DFT results

r²SCAN molecular dynamics run on initially clean Si(100)-p(2×2) (asymmetric dimers) with 13.5 Br/nm² added, recoil ejection of SiBr3 from the surface, kick along the outward normal to the group SiBr3 as a whole, which has 1 Si-Si bond to the surface and whose Si lies 2.04 Å below the highest atom, 1.18 nm² cell at 0 K, one trajectory after a recoil of 2.562 eV, the departing fragment being the kicked atoms with any ligands that hung on them, less any that have broken away finished: force pulling the departing fragment back (at 39.58 fs) = 1.31 eV/Å, force pulling the departing fragment back (at 83.3 fs) = 1.65 eV/Å, force pulling the departing fragment back (at 146.89 fs) = 1.58 eV/Å, force pulling the departing fragment back (at 337.68 fs) = -0.21 eV/Å, force pulling the departing fragment back (at 476.79 fs) = 0.73 eV/Å, force pulling the departing fragment back (at 596.03 fs) = 0.77 eV/Å
r²SCAN molecular dynamics run on 9.7 nm⁻² geminal-silanol α-quartz SiO₂(0001) modified by 4.2 nm⁻² HCl, recoil ejection of Cl from the surface, kick along the outward normal to the Cl atom, which has no covalent bonds to the surface and lies 1.03 Å below the highest atom, 1.44 nm² cell at 0 K, one trajectory after a recoil of 2.07 eV, the departing fragment being the kicked atoms with any ligands that hung on them, less any that have broken away (remark: may be off, as the trajectory didn't conserve energy well) finished: force pulling the departing fragment back (at 16.3 fs) = 0.78 eV/Å, force pulling the departing fragment back (at 32.8 fs) = 0.61 eV/Å, force pulling the departing fragment back (at 52.3 fs) = 0.63 eV/Å, force pulling the departing fragment back (at 73.3 fs) = 0.67 eV/Å, force pulling the departing fragment back (at 98.8 fs) = 0.37 eV/Å, force pulling the departing fragment back (at 125.8 fs) = 0.04 eV/Å